Task: estimate the r2SCAN result for triclinic Cu2ZnGeTe3S (011) (P1).
Answer: surface energy per unit area 0.38 J m⁻²

Task: estimate the r²SCAN+rVV10 result for the (120) surface of Ba2ZnAs2 (Ibam).
Answer: surface energy per unit area 0.64 J m⁻²

Q: What does r2SCAN give for orthorhombic bismuth tungsten oxide (110) (Aea2)?
A: The surface energy per unit area is 0.65 J m⁻².

Task: estimate the r2SCAN result for tetragonal TiMo2B2 (211) (P4/mbm).
Answer: surface energy per unit area 3.24 J m⁻²

Q: What does r²SCAN+rVV10 give for tetragonal InSn3Te4 (001) (P4/mmm)?
A: The surface energy per unit area is 0.35 J m⁻².

Q: What does r2SCAN give for monoclinic Mg3Nb2O8 (111) (C2/m)?
A: The surface energy per unit area is 1.04 J m⁻².

Task: estimate the r2SCAN result for tetragonal Sc2Sb (001) (P4/nmm).
Answer: surface energy per unit area 0.84 J m⁻²

Q: What does r²SCAN+rVV10 give for wurtzite-derived Mg2SbN3 (010)?
A: The surface energy per unit area is 1.69 J m⁻².